- the aqueous cleavage of the Si-N bond of Si(NH2)2F-NHSiH3 (a cluster model of silicon nitride) by water (helped by HF), 3 further explicit waters, etchant at 1 mol/L, associative path: PBE0-D3(BJ)/SMD//B3LYP-D4 (remark: this method missed its lab check) INT6 adduct free energy at 25 °C referenced to infinitely separated reactants -52.2 kJ mol⁻¹, Gibbs energy of the seventh transition state relative to the separated reactants (Si-N breaks, 25 °C) -36.2 kJ/mol, relative Gibbs energy of the post-reaction complex (25 °C, separated reactants as zero) -74.7 kJ mol⁻¹
- H3PO4-assisted Si(NH2)2F-NHSiH3 + H2O reaction (aqueous Si–N cleavage, silicon nitride cluster model), 3 further explicit waters, etchant at 1 mol/L, associative path: ωB97M-V/SMD//B3LYP-D4 (remark: this method missed its lab check) INT6 adduct free energy at 25 °C referenced to infinitely separated reactants -37.3 kJ mol⁻¹, Gibbs energy of the seventh transition state relative to the separated reactants (2 H transfers, 25 °C) -31.2 kJ/mol, Gibbs free energy of intermediate 7 (adduct) relative to the separated reactants at 25 °C -78.8 kJ mol⁻¹, Gibbs energy of the eighth transition state relative to the separated reactants (Si-N breaks, 25 °C) -43.3 kJ/mol, relative Gibbs energy of the post-reaction complex (25 °C, separated reactants as zero) -88.3 kJ mol⁻¹